{"formula": "CoNiCu2", "sg": "Pmmm", "xc": "EAM (force field)", "remark": "without LO-TO splitting", "highest optical phonon frequency at Γ [cm⁻¹]": 302}
{"formula": "trigonal Si6Ge5Sn", "sg": "No. 156", "xc": "GGA-PBEsol", "unit cell dimension a [Å]": 3.974, "unit-cell edge length c [Å]": 19.49}
{"formula": "pyrite-type PtP2", "case": "Li_i^0 defect, periodic cell with 24 atoms", "xc": "GGA-PBEsol", "computed largest spacing between adjacent energy levels near the Fermi level [eV]": 1.009, "computed E_LUMO − E_HOMO [eV]": 0.000}
{"formula": "trigonal Cd2Hg2SeTe3", "sg": "No. 156", "xc": "GGA-PBEsol", "atomic volume [Å3/atom]": 33}
{"formula": "trigonal InAl3N3As", "sg": "No. 156", "case": "Sn_In defect, +3% biaxial strain in the (0001) plane (indexed on the ordered cell), 1 in 4", "xc": "GGA-PBEsol", "unit cell dimension a [Å]": 3.481, "unit-cell edge length c [Å]": 11.29, "mean dopant-site bond length (CN = 4) [Å]": 2.143, "per-atom volume change ΔV/V0 [%]": 0.444}
{"formula": "CsCl-type CsI", "sg": "No. 221", "case": "(110) face, 16.5 Å slab", "xc": "r²SCAN", "ionization potential (IP) [eV]": 5.2, "experiment": "CsI (Pm-3m): ionisation energy = 6.4 eV (photoemission threshold)"}
{"formula": "monoclinic Ge2SiN4", "sg": "No. 9", "case": "H_i^0 defect, 28-atom supercell, referenced to the pure elements", "xc": "optB88-vdW", "remark": "doubtful: it includes the strain energy of another functional's geometry", "E_f [eV]": 2.3}
{"formula": "monoclinic HfTi5N6", "sg": "No. 12", "case": "(100) face, 13.6 Å slab", "xc": "GGA-PBEsol", "density of states within about 0.2 eV of the Fermi energy [states/eV per atom]": 0.411}